Computed values

When Ru3V2Sc (P4/mmm) is calculated with r2SCAN, the colour CIELAB (L*) is 85, the colour CIELAB (a*) is -3, the colour CIELAB (b*) is 1 and the colour CIELAB (C*) is 3.
We ran r2SCAN+U on FeCoCaF6 (P4_2nm) and found that its field gradient Vzz (Ca) is 2.64 ×10²¹ V/m², its field gradient's asymmetry (Ca) is 0.32, its quadrupole coupling size (Ca) is 2.60 MHz, its highest NQR line (Ca) is 0.552 MHz, its field gradient Vzz (Co) is -9.49 ×10²¹ V/m² and its field gradient's asymmetry (Co) is 0.06.
When MgLuCsSe3 (Cmcm) is calculated with r2SCAN+rVV10, the hole mass (along a) is 0.43 m_e, the hole mass (along c) is 1.8 m_e and the hole mass (along b) is 4.2 m_e.
We ran r2SCAN+U on Sn2CeRbCl8 (C2/m) and found that its mean electron mass is 47.00 electron masses.
We ran HSE06 on C15H16O2S (P-1) and found that its theoretical band gap is 2.9 eV.
We ran r2SCAN+rVV10 on SnInCsBr6 (P312) and found that its electrons per atom (filled shells, Cs 5p) is 6.0, its band centre from the valence band top (filled shells, Cs 5p) is -7.42 eV, its electrons per atom (filled shells, In 5s) is 0.9, its band centre from the valence band top (filled shells, In 5s) is -6.34 eV, its electrons per atom (filled shells, In 5p) is 1.5 and its electrons per atom (filled shells, Sn 5s) is 2.0.
We ran r2SCAN+U on URa2K3O6 (C2/m) and found that its mean electron mass is 1.60 electron masses.
We ran r2SCAN on Au2PdLa6 (P2_1/c) and found that its mean Bader charge (La) is 0.93 e, its mean Bader charge (Pd) is -1.62 e and its mean Bader charge (Au) is -1.98 e.